Task: estimate the TASK result for TaSn₂SSe₅ [P3m1, no. 156] ((0001) plane strained biaxially by -1.5%).
Answer: density of states within about 0.2 eV of the Fermi level 0.238 states/eV per atom

Task: estimate the MN15-L result for BaMgIn₃ [I-4m2, no. 119].
Answer: density of states within about 0.2 eV of the Fermi level 0.337 states/eV per atom

Task: estimate the PBEsol result for Fe5Co2 [C2/m] (-1.5% uniaxial strain along [010]).
Answer: density of states within about 0.2 eV of the Fermi level 0.712 states/eV per atom, spin polarisation near the Fermi level -12.16 %, largest spin moment on one atom 2.527 μB, energy relative to the unstrained cell 1.762 meV/atom and uniaxial stress, positive in tension -3.169 GPa

Task: estimate the PBEsol result for NiCo₂CuAl₄ [R-3m, no. 166].
Answer: density of states within about 0.2 eV of the Fermi level 0.491 states/eV per atom